At the DFT-r2SCAN level, Hg-site Li in Mg2HgZnTe4 in P-4m2, #115 (1 out of 4) (remark: doubtful) shows a net spin moment of the cell of 0.232 μB and a largest spin moment on one atom of 0.034 μB. According to r²SCAN+rVV10, NbPdSi in P-62m, #189 has a density of states within about 0.2 eV of the Fermi level of 0.811 states/eV per atom.